DFT results

tetragonal (P42/nmc) ZrO2 with Na on 6.25% of the cation sites and compensating vacancies on 4.69% of the O sites, stress-free, one quasi-random Zr30Na2O61 cell / PBEsol (remark: the same calculation in r2SCAN+rVV10 missed its lab check) / relative energy with respect to the ferroelectric Pca2_1 phase: -51.7 meV per formula unit
P21/c monoclinic phase of HfO<sub>2</sub> with Sc dopants on 6.25% of cation sites and W co-dopants on 3.12%, stress-free, one quasi-random Hf29Sc2WO64 cell / HSE06 on r2SCAN+rVV10 geometries (remark: not checked against measurements) / relative energy with respect to the ferroelectric Pca2_1 phase: -67.6 meV per formula unit
antipolar orthorhombic Pbca Hf<sub>0.25</sub>Zr<sub>0.75</sub>O<sub>2</sub> with a strontium cation fraction of 6.25% and a compensating oxygen-vacancy concentration of 3.12% of O sites, stress-free, one quasi-random Zr23Hf7Sr2O62 cell / PBEsol (remark: not checked against measurements) / relative energy with respect to the ferroelectric Pca2_1 phase: -17.6 meV per formula unit
monoclinic (P21/c) ZrO2 with Sc on 6.25% of the cation sites and W on 3.12% of the cation sites, stress-free, one quasi-random Zr29Sc2WO64 cell / LDA (remark: not checked against measurements) / relative energy with respect to the ferroelectric Pca2_1 phase: -39.1 meV per formula unit
monoclinic (P21/c) ZrO2 with Ba on 3.12% of the cation sites and W on 3.12% of the cation sites, stress-free, one quasi-random Zr30BaWO64 cell / HSE06 on r2SCAN+rVV10 geometries (remark: not checked against measurements) / relative energy with respect to the ferroelectric Pca2_1 phase: -44.5 meV per formula unit
lanthanum and tungsten co-doped Hf<sub>0.5</sub>Zr<sub>0.5</sub>O<sub>2</sub>, antipolar orthorhombic phase (Pbca), at 12.5% and 6.25% of cation sites, respectively, stress-free, one quasi-random Hf13Zr13La4W2O64 cell / LDA (remark: not checked against measurements) / relative energy with respect to the ferroelectric Pca2_1 phase: 0.0 meV per formula unit
P42/nmc ZrO<sub>2</sub> with 1.56% of the anion sites occupied by N and 1.56% by F, stress-free, Zr32O62NF cell / r²SCAN (remark: the same calculation in r2SCAN+rVV10 missed its lab check) / relative energy with respect to the ferroelectric Pca2_1 phase: 34.9 meV per formula unit
non-polar orthorhombic HfO<sub>2</sub> (space group Pbcn) co-doped with 6.25 cat.% Mg and 12.5 cat.% Ta, stress-free, one quasi-random Hf26Ta4Mg2O64 cell / r2SCAN+rVV10 (remark: not checked against measurements) / relative energy with respect to the ferroelectric Pca2_1 phase: 41.2 meV per formula unit
tetragonal (P42/nmc) HfO2 with Si on 3.12% of the cation sites and Ti on 3.12% of the cation sites, stress-free, one quasi-random Hf30SiTiO64 cell / HSE06 on r2SCAN+rVV10 geometries (remark: the same calculation in r2SCAN+rVV10 missed its lab check; the tetragonal cell is distorted, and is tetragonal only on average) / relative energy with respect to the ferroelectric Pca2_1 phase: 10.6 meV per formula unit
monoclinic (P21/c) Hf0.5Zr0.5O2 with Sr on 6.25% of the cation sites and Ta on 12.5% of the cation sites, stress-free, one quasi-random Hf13Zr13Ta4Sr2O64 cell / HSE06 on r2SCAN+rVV10 geometries (remark: not checked against measurements) / relative energy with respect to the ferroelectric Pca2_1 phase: -72.2 meV per formula unit
monoclinic (P21/c) Hf0.5Zr0.5O2 with Si on 3.12% of the cation sites and uncompensated vacancies on 3.12% of the O sites, stress-free, one quasi-random Zr16Hf15SiO62 cell / HSE06 on r2SCAN+rVV10 geometries (remark: not checked against measurements) / relative energy with respect to the ferroelectric Pca2_1 phase: -46.2 meV per formula unit
non-polar orthorhombic HfO<sub>2</sub> (space group Pbcn) co-doped with 6.25 cat.% Ba and 12.5 cat.% Nb, stress-free, one quasi-random Hf26Nb4Ba2O64 cell / LDA (remark: not checked against measurements) / relative energy with respect to the ferroelectric Pca2_1 phase: 39.2 meV per formula unit